DFT results

intermetallic MnNi2Al3 (P4/mmm, #123) by LDA => near-Fermi-level density of states (DOS, window half-width ≈ 0.4 eV) 0.472 states/eV per atom, largest on-site spin moment 2.165 Bohr magnetons
SbB4N5 (I-4, #82) by SevenNet-l3i5 (machine-learned potential) (remark: without LO-TO splitting) => highest Γ-point phonon frequency 938 cm-1
HgMnSeTe (P-4m2, #115) by PET-OMat-S (machine-learned potential) (remark: not the ground state) => bulk modulus B 40 GPa
V3Ni4 (I4/mmm), on the lattice of Ta3Ni4 by r2SCAN => mean nearest-neighbour distance 2.559 angstrom, avg. 1NN shell distance (V site) 2.769 angstrom
intermetallic LiAg4 (Immm, #71) by r2SCAN => mean atomic volume 16.8 Å3/atom
InGaS3 (indium gallium sulfide) (R3m, #160) by r2SCAN+D3(BJ) (remark: doubtful) => hole eff. mass (directional harmonic avg.) 0.798 m0
BaLuP2O8 (P-3m1) by MACE-MPA-0 (machine-learned potential) (remark: without LO-TO splitting) => highest Γ-point phonon frequency 969 cm-1
intermetallic Ni2Mo (P6_3/mmc, #194) by PBEsol => ρ 9.997 g/cm3, mean nearest-neighbour distance 2.429 angstrom, length of lattice vector a 4.634 angstrom, c lattice constant 7.621 angstrom, average of the 6 shortest interatomic distances from the Ni site 2.328 angstrom
intermetallic NiRh3Co4 (P4mm, #99) by PBEsol => near-Fermi-level density of states (DOS, window half-width ≈ 0.2 eV) 1.441 states/eV per atom, spin polarization near the Fermi level -22.59 %, largest on-site spin moment 1.662 Bohr magnetons
Ni9In2GaN3 (nickel indium gallium nitride) (P-3m1, #164) by r2SCAN => reflectance R at λ = 589 nm 35.22 %, n at 589 nm 3.146, extinction coefficient at 589 nm 1.495, n at 193 nm 1.251, extinction coefficient at 193 nm 1.726
C15 ZrCr2 (Fd-3m), +3% biaxial strain in the (111) plane, other dimensions held by LAK => near-Fermi-level density of states (DOS, window half-width ≈ 0.2 eV) 0.572 states/eV per atom
CaPb2S3 (calcium lead sulfide) (P-3m1, #164) by PBEsol => heat of formation -1.10 eV atom⁻¹